DFT results

clean Mo(110), reaction MoCl5 → MoCl5* (between the inhibitors) at a full inhibitor layer of 1-octanethiol (bound by OctSH → C8H17S* + ½ H2; 5.9 per nm²), less one molecule per cell,, 1.54 nm² supercell by r2SCAN+rVV10 (remark: not checked against measurements; the adsorbed precursor is ionized, so this holds only at about one per cell; the inhibitors move aside, over an unknown barrier; the reference layer relaxed to a lower form; the top may be a constrained point on the way into the layer) -> activation energy from the adsorbed state 1.02 eV
amorphous SiO2 with 4.1 OH per nm², reaction BuPO3H2 → O2P(OH)Bu* + H* (by O-H scission, opening one of the surface's Si-O bonds; BuPO3H2 = butylphosphonic acid), 1.45 nm² cell by rev-vdW-DF2//r2SCAN+rVV10 (remark: r2SCAN+rVV10 missed its lab check on barriers; an unconfirmed saddle; one patch of a glass that a learned potential made; the slab has a lower form) -> activation energy from the adsorbed state 0.49 eV, ETS − E(separated reactants) -1.03 eV
clean Si(001)-(2×1) under +1.5% biaxial strain, reaction SiH2Cl2(g) → SiHCl2* + H* (dissociative adsorption) at the two atoms of one dimer (bare Si and bare Si), 2.44 nm² surface cell by r2SCAN+rVV10 (remark: this method missed its lab check on barriers) -> activation barrier relative to the adsorbed state 0.13 eV, saddle-point energy relative to the separated reactants -0.27 eV, reverse activation barrier Ea(rev) 2.15 eV, ΔE‡_overall, largest rise from any state to a subsequent one 0.13 eV
H-covered 4H-SiC(000-1) with bilayer steps, apart from the reacting sites, reaction N2(g) → N2* (addition to dangling bonds; one N atom bonds to each site) at an atom of a step's edge and a top atom bonded to it (bare Si and bare C), 2.62 nm² surface cell by rev-vdW-DF2//r2SCAN+rVV10 (remark: r2SCAN+rVV10 missed its lab check on barriers) -> activation barrier relative to the adsorbed state 1.05 eV, saddle-point energy relative to the separated reactants 0.90 eV, reverse activation barrier Ea(rev) 0.13 eV, ΔE‡_overall, largest rise from any state to a subsequent one 1.05 eV
hydroxylated monoclinic ZrO2(-111), with 2.3 terminal OH, 2.3 bridging OH and 2.3 H2O per nm², reaction O-H* + GaMe3 → O-GaMe2* + CH4 (first ligand exchange), 1.33 nm² surface cell by r2SCAN+rVV10 (remark: this method missed its lab check on barriers; other bonds change too) -> activation barrier relative to the adsorbed state 0.74 eV, overall reaction barrier, maximum energy rise from any state to a subsequent state, including product desorption 0.74 eV
fluorinated monoclinic HfO2(-111), with 18.3 F per nm², ligand transfer F* + Zn(CH3)2 → CH3* + ZnF(CH3), which hands CH3 to a top Hf atom (originally bonded to 5 F and 3 O), 1.31 nm² cell by ωB97M-V//r2SCAN+rVV10 (remark: r2SCAN+rVV10 missed its lab check on barriers; a lower path may exist; the starting site has a lower form; the surface is metastable, as it has a lower form) -> activation barrier relative to the adsorbed state 0.78 eV, transition-state energy vs. reactants at infinite separation 0.31 eV, reverse barrier height referenced to the adsorbed products 0.65 eV, overall activation energy with desorption included, taken as the largest climb from any state to a later one 1.65 eV
otherwise H-passivated Si(001)-2×1 surface, reaction SiHCl3(g) → SiHCl2* + Cl* (dissociative adsorption) at the two atoms of one dimer (bare Ge and bare Ge), 2.36 nm² surface cell by HSE06-D3(BJ)//r2SCAN+rVV10 (remark: r2SCAN+rVV10 missed its lab check on barriers) -> activation barrier relative to the adsorbed state 0.36 eV, saddle-point energy relative to the separated reactants -0.18 eV, reverse activation barrier Ea(rev) 1.75 eV, ΔE‡_overall, largest rise from any state to a subsequent one 0.36 eV
bare (0001) face of beta-phase Si3N4, etch step CH3Cl(g) → CH3 (on 1 N) + Cl (on 1 Si) (CH3Cl breaking its C-Cl bond), 1.50 nm² surface cell by r2SCAN+rVV10 (remark: not checked against measurements; the surface is metastable, as it has a lower form) -> activation barrier relative to the adsorbed state 0.93 eV, transition-state energy vs. reactants at infinite separation -0.24 eV, barrier height for the reverse reaction 2.47 eV